A surface Ga atom (bonded to F and 3 N; 1.7 Å below the surface's top heavy atom; one of 3 alike) of GaN(0001) surface with three F atoms per four surface Ga atoms was studied in r2SCAN ΔSCF on r2SCAN+rVV10 geometries (remark: its lab check passed, but had no case like this; the slab has an unscreened polarization field; the slab's own field lowers the top's lines by roughly 0.2 eV against the substrate's), where its core-level Ga 2p3/2 binding-energy shift (relative to the substrate's own line) equals -0.08 eV and its initial-state part of the Ga 2p3/2 shift (relative to the substrate's own line) equals -0.56 eV.

SiF2 adsorbed on Si-terminated C54-TiSi2(111) was studied in optB88-vdW//rev-vdW-DF2 (remark: the same calculation in rev-vdW-DF2 missed its lab check), where its adsorption energy (negative if bound) equals -1.61 eV and its formation energy (against HF(g), SiH4(g) and H2(g)) equals -2.80 eV.

Within HISS, interstitial H in a non-crystalline In-Ga-Zn mixed oxide (In:Ga:Zn = 1:1:2 by moles of metal) (remark: a learned potential made the glass; the activation energy is too high, to judge by measurements) is found to have a standard deviation over samples of the long-range migration barrier from the deepest site (charge +1) of 0.11 eV.

An O atom (bonded to 2 Ga and 1 Zn; 2.93 Å from the defect) at an O vacancy (charge 0; the missing O was bonded to 2 Ga and 2 Zn; nearest metals Ga at 1.4 Å, Ga at 1.6 Å, Zn at 2.3 Å, Zn at 2.8 Å and Zn at 2.9 Å) in amorphous oxide of Ga and Zn in the atomic ratio 1:1 was studied in r2SCAN meta-GGA (remark: not checked against measurements; a learned potential made the glass; with the core hole its sign may differ), where its initial-state O 1s binding-energy shift (relative to its element's mean in the defect-free film) equals -0.22 eV and its initial-state O 1s binding-energy shift (relative to the same atom without the defect) equals -0.23 eV.

An Ag interstitial defect (Agᵢ) in NTa₂ [P3̄1m] was studied in optB86b-vdW on r2SCAN geometries (remark: not checked against measurements), where its solution energy (against bulk Ag) equals 7.51 eV.

Within r2SCAN meta-GGA, hydrogen interstitial (H_i) in amorphous In-Zn oxide with In:Zn = 1:2 (charge 0, with H bonded to Zn at 1.66 Å, Zn at 1.78 Å, and 2.28 Å from the nearest O) (remark: a learned potential made the glass) is found to have a Bader charge of H of -0.24 e.

A substitutional Y impurity at the B site (Y_{B}) in zincblende BP [F4̄3m] was studied in r2SCAN with HSE06 band edges, where its zero phonon line (electron capture at charge +1) equals 1.01 eV, its relaxation energy (electron capture at charge +1) equals 0.15 eV, its mean phonon energy (electron capture at charge +1) equals 53 meV, its lower bound on the Huang Rhys factor (electron capture at charge +1) equals 2.9, its classical barrier to nonradiative capture (electron capture at charge +1) equals 1.19 eV and its emission width at 300 K (electron capture at charge +1) equals 0.24 eV.

NH2 adsorbed on Si0.5Ge0.5(100)-(2×1), with one Cl on each dimer atom (coverage 0.82 per nm², reacted: its N on 1 Ge and 1 Si, inserted into a surface bond, and in the surface 1 Ge-Si bond opened) was studied in RPBE-D3//r2SCAN+rVV10 (remark: not checked against measurements; electrons probably enter the slab's conduction band, so it's sensitive to the cell and method; one random arrangement of the alloy; other products may be lower), where its reactive adsorption energy from the gas (negative if exothermic) equals -1.96 eV.

An O atom (bonded to 3 In and 1 Zn; 3.59 Å from the defect) at interstitial H (charge +1; as a hydroxyl; nearest metals Zn at 2.4 Å, Ga at 2.5 Å, In at 2.6 Å, In at 2.9 Å and Ga at 3.0 Å) in a-InGaZnO (In:Ga:Zn = 3:2:1) was studied in r2SCAN meta-GGA (remark: not checked against measurements; a learned potential made the glass; without the cell's charged background, about 0.2 eV higher per unit of positive charge; with the core hole its sign may differ), where its initial-state O 1s binding-energy shift (relative to its element's mean in the defect-free film) equals 0.17 eV and its initial-state O 1s binding-energy shift (relative to the same atom without the defect) equals 0.22 eV.

The band of the Ge-Si stretch of SiH2 bonded to Ge and Si (mixed with the motion of the slab's own bonds; one mode per cell) at the reacting site after the step Si2H6(g) → Si2H5* + H* (at the two atoms of one dimer (bare Si and bare Ge)) on bare silicon (001) surface with a 2×1 reconstruction (2.4 nm² cell) was studied in GGA-PBEsol (remark: not checked against measurements; the product may have lower forms; rough, from few k-points), where its infrared intensity (per cell, summed over both in-plane directions) equals 4.9 km/mol.

1,2,4-triazole adsorbed on diamond(100)-(2×1), with one H on each dimer atom (coverage 0.99 per nm², intact) was studied in rev-vdW-DF2//r2SCAN+rVV10 (remark: not checked against measurements), where its adsorption energy (negative if bound) equals -0.29 eV.

Within r2SCAN meta-GGA, Nb [Im-3m] (in tension along [100], other stresses relaxed) (remark: past the first instability in r2SCAN) is found to have a volume change (at 7.5% tensile strain) of 2.6 %, a volume change (at 10% tensile strain) of 3.6 %, a volume change (at 12.5% tensile strain) of 4.5 %, a volume change (at 15% tensile strain) of 5.2 %, a volume change (at 17.5% tensile strain) of 6.0 % and a volume change (at 18.8% tensile strain) of 6.1 %.

Within scalar-relativistic r2SCAN, an isolated neutral Be–P atom pair (lowest electronic state found, relative to the separate atoms) (remark: not checked against measurements) is found to have an interaction energy (1.3 Å apart) of 5.664 eV, an interaction energy (1.4 Å apart) of 2.944 eV, an interaction energy (1.5 Å apart) of 0.897 eV, an interaction energy (1.6 Å apart) of -0.374 eV and an interaction energy (1.8 Å apart) of -1.441 eV.

The reaction Hf-O + H2 → Hf-H + H-O of one molecule with one Hf-O bond in amorphous HfSiO4 (at one 1.94 Å bond picked for a low transition state and for a low product, with the attacked Hf bonded to 7 O, and the leaving O to 2 Hf at an angle of 122° to the bond) was studied in PBE0-D3(BJ) on r2SCAN+rVV10 geometries (remark: a learned potential made the glass), where its computed gap of the cell at Γ (before the molecule comes) equals 6.72 eV and its computed gap of the cell at Γ (with the molecule beside it, before it reacts) equals 6.89 eV.

a free-standing Hf₀.₅Zr₀.₅O₂ slab (parent phase: tetragonal P42/nmc, orientation: (112), cation layers: 8) (indexed on a 3.6 × 3.6 × 5.2 Å cell, Hf and Zr in alternate planes, with 3 H2O taken up on each face per 37 Å² cell) was studied in r2SCAN+rVV10 (remark: not checked against measurements; it may have no barrier to the lower form; only metastable), where its mean bond length of O bound to 3 cations (at the surface) equals 2.07 Å, its mean Bader charge of O bound to 3 cations (at the surface) equals -1.31 e, its mean bond length of OH bound to 1 cation (at the surface) equals 2.01 Å, its mean Bader charge of OH bound to 1 cation (at the surface) equals -0.67 e, its mean bond length of OH bound to 2 cations (at the surface) equals 2.18 Å and its mean Bader charge of OH bound to 2 cations (at the surface) equals -0.69 e.

AlHCl* → AlCl* + H* on Al/Ir-terminated IrAl(110) was studied in rev-vdW-DF2 (remark: this method puts whole depositions too far uphill; a bond is so stretched that an adsorbate may be little more than its pieces), where its reaction energy (each species adsorbed separately) equals -0.14 eV.

Within harmonic transition-state theory on RPBE//rev-vdW-DF2, CH₃Br* dissociation to CH₃* + Br* over ε-TaN(101̄1) with N termination is found to have a log10 of the forward rate constant in s⁻¹ (200 °C) of 12.8, a log10 of the forward rate constant in s⁻¹ (300 °C) of 13.0, a log10 of the forward rate constant in s⁻¹ (400 °C) of 13.1, a log10 of the backward rate constant in s⁻¹ (300 °C, per site at unit coverages) of -7.9 and a log10 of the reaction probability per collision from the gas (300 °C) of 0.0.

A Si atom (in CH3Cl2Si; bonded to C and 2 Cl, and to O of the surface) of reacted SiMeCl3 (split into CH3Cl2Si (on Ir and O) and Cl (on Ir)) on (111) surface of iridium with 25% of its fcc hollows occupied by oxygen in a 2×2 superstructure (coverage 0.98 per nm²) was studied in PBEsol ΔSCF on r2SCAN+rVV10 geometries (remark: its lab check passed, but had no case like this; other products may be lower), where its core-level Si 2p3/2 binding energy (from the Fermi level, calibrated to one measured line) equals 101.30 eV.

perovskite (SrTiO₃)_8 containing 4 substitutional Ca at Sr positions (one quasi-random cell, (110) film at 0% biaxial strain, space group Pm, pseudocubic axes a ≤ b, single domain at 0 K and fixed strain) was studied in GGA-PBEsol (remark: the same calculation in r2SCAN+rVV10 missed its lab check; the perovskite cell's tilts and polarity may come from its cation order; a very soft mode makes the permittivity uncertain normal to the film; for one orientation of the dopants; the cell is polar, so this may be a frozen ferroelectric's response; omits the quantum motion that keeps real SrTiO3 non-polar), where its mean static permittivity equals 221, its static permittivity normal to the film equals 204, its static permittivity along a equals 366, its static permittivity along b equals 40.0 and its static permittivity along c equals 256.

A Ga atom (bonded to 4 O; 3.94 Å from the defect) at an O vacancy (charge +2; the missing O was bonded to 1 Ga and 3 Zn; nearest metals Zn at 1.9 Å, Zn at 2.4 Å, Ga at 2.8 Å, Zn at 3.0 Å and Zn at 3.1 Å) in amorphous In-Ga-Zn oxide (In:Ga:Zn = 1:3:6) was studied in LAK on r2SCAN geometries (remark: such values missed their lab check; a learned potential made the glass), where its quadrupole coupling C_Q of ⁷¹Ga equals 14.6 MHz.

the gas-phase metathesis [NiCl₂(tmeda)] + Si₂H₆ → [NiHCl(tmeda)] + SiH₃SiH₂Cl (tmeda: tetramethylethylenediamine) was studied in PW6B95-D3(BJ)//ωB97X-D3(BJ) (remark: not checked against measurements; a ground state's spin is unsure), where its reaction enthalpy at 298 K equals 86.1 kJ/mol.

Within r2SCAN-D4//ωB97X-D3(BJ), gaseous FeH(CO)3 (name: tricarbonylhydridoiron) (remark: not checked against measurements; a ground state's spin is unsure) is found to have an anion vertical detachment energy of 3.02 eV.

An In atom (bonded to 6 O; 3.62 Å from the defect) at interstitial H (charge -1; as H on metal; nearest metals Zn at 1.7 Å, In at 1.9 Å, Zn at 2.5 Å, Zn at 3.2 Å and In at 3.3 Å) in amorphous oxide of In and Zn in the atomic ratio 1:1 was studied in LAK on r2SCAN geometries (remark: such values missed their lab check, which had only other elements; a learned potential made the glass; usually not the lowest form at this charge), where its quadrupole coupling C_Q of ¹¹⁵In equals 24 MHz.

Ge substituting for one Ir atom at a depth of 3.5 Å in Si-terminated IrSi(011) (axes b < a < c) was studied in r2SCAN+rVV10 on rescaled rev-vdW-DF2 geometries (remark: the same calculation in rev-vdW-DF2 missed its lab check on pure metals; a whole plane shifted sideways, so it may depend on the slab's size), where its substitution energy (Ge taken from solid Ge, Ir returned to solid Ir) equals 1.96 eV.